Calculated properties

Ta4WRu3 (I4/mmm), Nb substituting for Ta, 1 in 16 by SCAN+rVV10 -> mean density of states in a window of roughly ±0.4 eV centred on E$_F$ 0.805 states/eV per atom
tetragonal Zn$_3$Zr$_2$Sc (#123), neutral zirconium vacancy ($\mathrm{V_{Zr}}$), 24 atoms/cell by r2SCAN -> mean density of states in a window of roughly ±0.4 eV centred on E$_F$ 0.759 states/eV per atom
Ru3GeSi2 (P4/mmm) by r2SCAN-L -> mean density of states in a window of roughly ±0.2 eV centred on E$_F$ 0.160 states/eV per atom
InGa3Se3S (Pm) by HSE06+D3 -> mean layer spacing 8.230 angstrom
monoclinic Zr$_4$BTe$_4$ (#12) by N12 (remark: doubtful: it includes the strain energy of another functional's geometry) -> enthalpy of formation -0.95 eV per atom
cubic Hf$_3$N$_4$, manganese replacing hafnium ($\mathrm{Mn_{Hf}}$), with 8.33% manganese by PBEsol -> cell parameter a 6.640 angstrom, average distance from the impurity site to the 8 nearest atoms 2.290 angstrom, change in average atomic volume -0.504 %
rhombohedral Ga$_3$Y (#166) by vdW-DF3-opt2 -> mean density of states in a window of roughly ±0.4 eV centred on E$_F$ 0.353 states/eV per atom
cubic Mn$_{11}$Si$_5$ (#221), neutral manganese-on-silicon antisite defect ($\mathrm{Mn_{Si}}$) (site 3 of 3), Si-rich limit, 32-atom supercell by r2SCAN (remark: doubtful) -> defect formation enthalpy ΔH$_f$ -0.35 eV
SrCuSeF (P4/nmm), (100) surface, 4.0 Å film by N12-SX -> conduction band minimum below the vacuum level 2.42 eV
tetragonal BiIn$_2$Ti$_5$ (#139), (100) face, 8.4 Å slab by HSE06 -> calculated VBM–CBM gap 0.00 eV
triclinic Bi$_4$MgO$_8$ (#1) by r2SCAN0 -> calculated occupied-unoccupied gap 3.078 eV
CsHg2GaSe4 (I222), (001) surface, 13.7 Å film by PBEsol -> ionization potential (IP) 5.57 eV
RbMnI3 (P63/mmc), Co substituting for Mn, 1 in 6 by PBE0 -> calculated occupied-unoccupied gap 3.618 eV, net spin magnetic moment per cell 2 μB, highest spin magnetic moment among all atomic sites 4.528 μB
BaMgS2O8 (R-3), Se substituting for S, 1 in 8 by HSE06 -> calculated largest gap near E$_F$ 7.048 eV, calculated occupied-unoccupied gap 7.048 eV
monoclinic Nb$_{10}$Ti (#12) by r2SCAN+D3(BJ)-ATM -> volume per atom 17.7 Å³/atom
cubic V (#229), (111) face, 3.4 Å slab by PBEsol -> mean density of states in a window of roughly ±0.2 eV centred on E$_F$ 1.293 states/eV per atom
triclinic Bi$_4$Ca$_4$O$_8$IBr$_2$Cl (#1) by optB88-vdW (remark: doubtful: it includes the strain energy of another functional's geometry) -> mixing enthalpy with respect to Cm Ca$_4$Bi$_4$O$_8$IBr$_3$ and Cm Ca$_4$Bi$_4$O$_8$ICl$_3$ 1.496 meV per atom
Bi2SeO6 (Ccce), (110) surface, 8.0 Å film by HISS+SOC -> calculated VBM–CBM gap 4.22 eV
tetragonal In$_9$La$_2$Ca (#123), neutral indium vacancy ($\mathrm{V_{In}}$) (site 3 of 4), 24-atom supercell, elemental reference states by HSE06 (remark: doubtful: it includes the strain energy of another functional's geometry) -> defect formation enthalpy ΔH$_f$ 1.20 eV
tetragonal Au$_3$Mg$_2$Ba (#123) by PET-OMat-S (machine-learned potential) -> K$_0$ 53 GPa
Zn6S5Te (C2), neutral S vacancy (site 3 of 3), 36-atom cell, from the pure elements by PET-OMat-S (machine-learned potential) -> defect formation enthalpy ΔH$_f$ 3.16 eV
PbLiCsSe$_2$, (001) film, thickness t ≈ 10 Å (ordered-cell indices), Rb substitution at the outermost Cs sites by HSE06 -> calculated VBM–CBM gap 2.08 eV
AlMn$_2$B$_2$ MAB phase, palladium replacing aluminum ($\mathrm{Pd_{Al}}$), 1/5 substitution by HSEsol -> mean density of states in a window of roughly ±0.4 eV centred on E$_F$ 0.194 states/eV per atom, spin polarization P close to the Fermi level -26.75 %, net spin magnetic moment per cell 30.28 μB, highest spin magnetic moment among all atomic sites 3.217 μB
monoclinic HfY$_2$CaAs$_4$ (#10), neutral yttrium vacancy ($\mathrm{V_{Y}}$) (site 1 of 2), 32-atom supercell, elemental reference states by PET-OMAD-S (machine-learned potential) -> defect formation enthalpy ΔH$_f$ 5.57 eV
ThNiPb (F-43m) by r2SCAN -> average electron effective mass 0.30 m_e
monoclinic GaAl$_3$Hg$_2$Se$_4$ (#8) by AK13 -> harmonic mean of the directional hole effective masses 1.618 m_e
cubic CuF$_3$ (#204), neutral copper interstitial ($\mathrm{Cu_{i}}$), 32 atoms/cell by r2SCAN -> mean density of states in a window of roughly ±0.4 eV centred on E$_F$ 0.438 states/eV per atom
trigonal TiHfS$_2$Se$_2$ (#156), arsenic replacing sulfur ($\mathrm{As_{S}}$) (site 2 of 4), 1/12 substitution by GAM (remark: doubtful: it includes the strain energy of another functional's geometry) -> energy of substitution 2.64 eV
InLaMgSr, (110) film, thickness ≈ 14 Å, Cd substituted for the outermost In by r2SCAN -> workfunction 3.02 eV
hexagonal GaIn$_2$Mg$_6$ (#189) by r2SCAN (remark: doubtful) -> mean density of states in a window of roughly ±0.4 eV centred on E$_F$ 0.289 states/eV per atom
SrMn₂SiGe (Cmcm, orthorhombic) by HSE06 -> calculated VBM–CBM gap 0.00 eV
Al1 Ga1 In2 N4 (P-42m), Sn-on-Ga substitution, on 1 of 4 sublattice sites by PET-OMat-S (machine-learned potential) -> energy of substitution 1.33 eV